Computed values

[r2SCAN meta-GGA] VMnAl [I4mm, no. 107]: calculated energy gap = 0.00 eV
[r2SCAN meta-GGA] InGaBP3 [P3m1]: enthalpy of formation = -0.11 eV atom⁻¹
[HSE06 hybrid DFT] NiCuIn4 [P4/mmm, no. 123]: enthalpy of formation = -0.13 eV atom⁻¹
[DFT (PBEsol)] WMoIrCu [Pmmm, no. 47] (remark: without LO-TO splitting): maximum zone-center phonon frequency (no LO-TO splitting) = 235 cm^-1
[DFT (PBEsol)] ZnSc2In [Pmmm, no. 47]: average DOS within approximately ±0.2 eV of the Fermi level = 0.743 states/eV per atom, ⟨vF⟩ = 2.791 10⁵ m/s, VRH shear modulus G = 42.04 GPa, E_VRH = 107.1 GPa, orientationally averaged unscreened plasma frequency = 3.083 eV, bare in-plane plasma frequency ωp,ab = 3.227 eV
[r2SCAN meta-GGA] ordered Mg0.4Zn0.6O [I-4m2, no. 119], under 3 GPa pressure: mean atomic volume = 11.6 Å³/atom
[DSH] CdSO4 [Cmcm, no. 63], constrained to the MgSO4 lattice: calculated energy gap = 8.01 eV
[HSE06 hybrid DFT] SrCaIr4Ge4 [Cmmm], +1.5% biaxial strain in the (001) plane: mean atomic volume = 18.8 Å³/atom